Computed values

1. reaction Rh(acac)(cod)* → Rh(acac)* + cod* on Rh(111) precovered with 4.5 C2H5 per nm², 1.57 nm² cell, acac: acetylacetonate, cod: 1,5-cyclooctadiene: harmonic transition-state theory on r2SCAN+rVV10//rev-vdW-DF2 (remark: the same calculation in rev-vdW-DF2 missed its lab check on clean surfaces' barriers; the slab's lower magnetic state isn't used; may be too fast, as any rise to the separated fragments isn't counted) log10 of the forward rate constant in s⁻¹ (200 °C) -13.1, log10 of the forward rate constant in s⁻¹ (300 °C) -8.4, log10 of the forward rate constant in s⁻¹ (400 °C) -5.1, log10 of the reaction probability per collision from the gas (300 °C, if the layer doesn't block it) -18.1
2. monoclinic HfO2 (P21/c), complex formed by Ta on the Hf site and Y on the Hf site (Ta_{Hf}–Y_{Hf}), charge +1, spin 1/2, about C1 symmetry, nucleus: O with 1 Ta at 1.90 Å, 1 Hf at 2.18 Å and 1 Y at 2.21 Å, 2.88 Å from the atom with the most spin: DD-PBE0 on HSE06 geometries isotropic ¹⁷O hyperfine coupling a -3.42 MHz, axial ¹⁷O hyperfine coupling b (A∥ = a + 2b) -3.40 MHz, quadrupole coupling eQVzz/h of ¹⁷O -0.84 MHz, net spin on the atom (in its Voronoi cell) 0.018 electrons
3. Si30B8O72 model of borosilicate glass with four B for every 15 Si, reaction Si-O + HCl → Si-Cl + H-O of one molecule with one Si-O bond, one 1.62 Å bond chosen for a low-energy saddle point, first coordination shell 4 O around the attacked Si and 1 B + 1 Si around the leaving O, whose bond angle is 136°: transition-state theory on r2SCAN+rVV10 (remark: not checked against measurements; the glass is a bond-switching model; may be several orders of magnitude too high; rough, as the saddle's unstable mode wasn't resolved; no tunnelling or back reaction) log10 of the rate constant in s⁻¹ (once the molecule is beside the bond, 25 °C) -8.0, log10 of the rate per bond in s⁻¹ (in equilibrium with the gas at 1 bar, 25 °C) -9.7
4. As at the Σ7 (321)/[-111] symmetric tilt GB in bcc Mo, substituted for the most compressed Mo atom, one solute atom per 0.93 nm² of grain boundary: r²SCAN (remark: this method missed its lab check) segregation energy from a substitutional site in bulk Mo (negative if bound) -1.27 eV
5. α-Al2O3, complex formed by C on the O site and an interstitial H atom (C_{O}–H_{i}), M_tot = 1 μ_B at q = +2, M_tot = 0 μ_B at q = +1, metastable state at q = +2: r²SCAN (remark: one charge is never the lowest (negative U)) mass-weighted displacement ΔQ between the charge states (+2/+1) 1.81 amu^½ Å, largest displacement of an atom between the charge states (+2/+1) 0.45 Å
6. wurtzite GaN (P63mc), interstitial Fe, charge +3, 5 unpaired electrons, no free-carrier scattering, 1e20 defects/cm³: HSE06 (partly with r2SCAN force constants) + T-matrix and Boltzmann transport (remark: the same calculation in r2SCAN missed its lab check on dopants that give free carriers; the defect's scattering is probably a little low; leaves out scattering by the defect's spin or reorientation) mean phonon-defect scattering rate (1 THz) 0.11 ns⁻¹, mean phonon-defect scattering rate (1.5 THz) 0.70 ns⁻¹, mean phonon-defect scattering rate (2 THz) 3.3 ns⁻¹, mean phonon-defect scattering rate (3 THz) 83 ns⁻¹, mean phonon-defect scattering rate (4 THz) 140 ns⁻¹, mean phonon-defect scattering rate (6 THz) 130 ns⁻¹
7. amorphous SiO2 surface with 4.1 OH groups per nm², band of the skeletal bend at CH bonded to two C and Ru (mixed with the bend of CH bonded to two C and Ru; skeletal bend at Ru bonded to five C and two O; one mode per cell) at the reacting site before the step O-H* + O-Ru(C5H5)* → (O)2Ru* + CpH (earlier: RuCp2 binds at O-H and loses Cp as CpH), simulation cell of 1.5 nm²: GGA-PBEsol (remark: such values missed their lab check in r2SCAN+rVV10; one small patch, and a learned potential made the glass) harmonic wavenumber 796 cm-1
8. prereaction complex for the ligand exchange MoI4(g) + BCl3(g) → MoClI3(g) + BCl2I(g), multiplicity = 3: ωB97X-D3(BJ) entropy at 298 K and 1 bar relative to the separated reactants -132.6 J/(mol K), total Hirshfeld charge on the first reactant's atoms 0.02 e, net spin population on the first reactant's atoms 2.00
9. β-Si3N4(0001) with 6.0 NH2/nm² and 6.0 NH/nm², band of the antisymmetric C-H stretch of CH2 bonded to C and Si (one mode per cell) at the reacting site after the step N-H* + Si(nPr)(OMe)3 → N-Si(nPr)(OMe)2* + MeOH, simulation cell of 1.5 nm²: GGA-PBEsol (remark: not checked against measurements; the product may have lower forms; rough, from few k-points) infrared intensity (per cell, summed over both in-plane directions) 1.2 km/mol
10. Al–I bond scission in adsorbed Al(N(CH3)2)I on Al-terminated D023-ZrAl3(110), giving Al(N(CH3)2)* + I*: rev-vdW-DF2 (remark: this method missed its lab check) activation barrier from the adsorbed reactant 0.40 eV
11. hexagonal La2O3 (P-3m1), Zn on the La site (Zn_{La}), charge 0, spin 1/2, about Cs symmetry, nucleus: La with 7 O at 2.34 to 2.80 Å, 2.8 Å from the atom with the most spin, mean of 2 alike: r2SCAN on HSE06 geometries (remark: a lower, rearranged state exists; the isotropic part lacks core polarization) isotropic ¹³⁹La hyperfine coupling a -11.4 MHz, axial ¹³⁹La hyperfine coupling b (A∥ = a + 2b) -1.13 MHz
12. polar o-phase (Pca21) ZrO2 (011) film with 8 layers of metal ions and vacuum on both sides, top and bottom surfaces each with 3 NH replacing oxygen per 38 Å² cell, polar direction c: HSE06 on r2SCAN+rVV10 geometries (remark: not checked against measurements; the bare film is only metastable; sensitive to the arrangement of H) change in ionisation energy from the bare film (from the bulk band edge, mean of both faces) -0.95 eV
13. reaction SiH4* → SiH3* + H* on Si-terminated IrSi(011) (axes b < a < c) precovered with 4.4 PF3 per nm², A = 1.57 nm²: r2SCAN+rVV10//rev-vdW-DF2 (remark: the same calculation in rev-vdW-DF2 missed its lab check on clean surfaces' barriers; the saddle is mainly another motion than the bond's breaking) activation barrier from the adsorbed reactant 0.11 eV, energy of the transition state relative to the gas-phase reactant -0.15 eV
14. zinc-blende GaAs, complex formed by Mg on the Ga site and Si on the Ga site (Mg_{Ga}–Si_{Ga}), charge 0, Cs symmetry, local vibrational mode: the 2nd highest of 6: r²SCAN harmonic wavenumber 374 cm-1, harmonic wavenumber (64-site cell, one k-point) 372 cm-1, harmonic wavenumber (³⁰Si in place of ²⁸Si at the defect's Si) 364 cm-1
15. 4H-SiC (P63mc), Ru on Si's site, 4H polytype, charge -1, spin 1/2, on the hexagonal site of Si, about Cs symmetry, nucleus: Si with 4 C at 1.85 to 1.90 Å, 3.09 Å from the atom with the most spin, mean of 2 alike: PBEsol on HSE06 geometries (remark: the isotropic part lacks core polarization) isotropic ²⁹Si hyperfine coupling a -17.4 MHz, axial ²⁹Si hyperfine coupling b (A∥ = a + 2b) -1.10 MHz
16. calcium- and germanium-codoped wurtzite GaN, with 12.5% and 12.5% of cation sites occupied, respectively, unstressed, one Ga36Ca6Ge6N48 SQS, uniform polarity inversion across the flat-layer hexagonal state: r2SCAN+rVV10 (remark: not checked against measurements) switching barrier 398.8 meV per formula unit, energy of the reversed state relative to the start, with the dopants left in place -3.3 meV per formula unit, spontaneous polarization (half the charge switched along c) 127.7 μC/cm²
17. amorphous In3GaZn2O8 with an amorphous HfO2 overlayer, In atom (bonded to 6 O at 2.16 to 2.36 Å; 1.7 Å from the defect's centre; 1.0 Å into the amorphous In3GaZn2O8 from the interface) at an O vacancy with added 2 H (charge +4; at the interface) in a stack: HSE06 ΔSCF (remark: atoms' shifts narrowly missed their lab check; one small model of the interface; includes a wider rearrangement of the stack; the passivant doesn't stay bonded at the defect) core-level In 3d binding-energy shift (relative to the mean line inside the amorphous In3GaZn2O8 without the defect) 1.37 eV
18. wurtzite ZnO, complex formed by Li on the Zn site and N on the O site (Li_{Zn}–N_{O}), charge -1, spin 1/2, about C3v symmetry, nucleus: Li with 3 O at 1.92 Å and 1 N at 2.32 Å, part of the defect, 2.32 Å from the atom with the most spin: DD-PBE0 on HSE06 geometries isotropic ⁷Li hyperfine coupling a 7.79 MHz, axial ⁷Li hyperfine coupling b (A∥ = a + 2b) 3.41 MHz, quadrupole coupling eQVzz/h of ⁷Li -0.28 MHz, net spin on the atom (in its Voronoi cell) 0.040 electrons
19. reaction Ru(tmm)(CO)3* → Ru(CH2C(CH)CH2)(CO)3* + H* on Ru(10-15) precovered with 11.8 H per nm², 1.69 nm² cell, tmm: trimethylenemethane: harmonic transition-state theory on RPBE//rev-vdW-DF2 (remark: may be too fast, as any rise to the separated fragments isn't counted) log10 of the reaction probability per collision from the gas (300 °C, if the layer doesn't block it) -11.6
20. O-deficient, Ca-doped monoclinic HfO2 (P21/c), 6.25% of cation sites holding Ca and 3.12% of O sites empty for charge neutrality, Hf30Ca2O62 SQS supercell, one configuration, matched to the polar phase's (111) plane at +2% biaxial strain, own lowest-energy orientation: HSE06 on r2SCAN+rVV10 geometries (remark: not checked against measurements) highest filled level relative to the polar Pca21 film's (aligned at the anions) -0.11 eV, lowest empty level relative to the polar Pca21 film's (aligned at the anions) -0.22 eV
21. Ge–Si bond cleavage in GeH(OH)2-SiH3 (SiGe cluster model) by OH⁻ and N(CH3)4⁺ in aqueous solution, 1 M pre-complexed etchant, +3 explicit H2O, associative route: ωB97M-V/SMD//B3LYP-D4 (remark: this method missed its lab check; ωB97M-V's barriers for Ge and SiGe are far above those from measured etch rates) gas-phase electronic part of the Gibbs energy barrier at 25 °C -95.7 kJ/mol, continuum solvation part of the Gibbs energy barrier at 25 °C 114.8 kJ/mol, zero-point part of the Gibbs energy barrier at 25 °C -1.5 kJ/mol, thermal enthalpy part of the Gibbs energy barrier at 25 °C -1.4 kJ/mol, entropic (-TΔS) part of the Gibbs energy barrier at 25 °C 55.8 kJ/mol
22. aqueous etching of the Si-P bond in a SiF3-PH2 cluster modelling P-doped silicon by anionic HF2⁻, 3 additional explicit water molecules, 1 M etchant, associative mechanism: PBE0-D3(BJ)/SMD//B3LYP-D4 (remark: this method missed its lab check; rough, as its top isn't a saddle) Gibbs energy barrier at 25 °C (largest rise from the reactants or any minimum reached first) 34.5 kJ/mol, log10 of the Eyring rate per bond in s⁻¹ (25 °C, 1 mol/L of etchant) 6.7
23. wurtzite GaN with 33.3% Nd on the cation sublattice, single-domain, fully relaxed Ga32Nd16N48 supercell, one special quasi-random structure: DFT-LDA (remark: not checked against measurements) piezoelectric constant e33 1.39 C/m², piezoelectric constant e31 -0.86 C/m², piezoelectric constant e15 -0.50 C/m², piezoelectric constant e31,f of a clamped film -1.57 C/m²
24. the aqueous cleavage of the Si-Si bond of Si(SiH3)(OH)2-SiH3 (a cluster model of silicon) by OH⁻, 4 further explicit waters, etchant at 1 mol/L, associative path: LC-ωPBE-D3(BJ)/SMD//B3LYP-D4 (remark: this method missed its lab check) Gibbs energy of the reactant complex relative to the separated reactants (25 °C) -17.8 kJ/mol, Gibbs energy of the first transition state relative to the separated reactants (Si-O forms, 25 °C) 40.3 kJ/mol, Gibbs energy of the first intermediate relative to the separated reactants (adduct, 25 °C) 17.2 kJ/mol, Gibbs energy of the second intermediate relative to the separated reactants (with the bond broken and a new group on the center, 25 °C) 4.9 kJ/mol, Gibbs energy of the third transition state relative to the separated reactants (H transfer, 25 °C) 4.4 kJ/mol, Gibbs energy of the product complex relative to the separated reactants (25 °C) -110.5 kJ/mol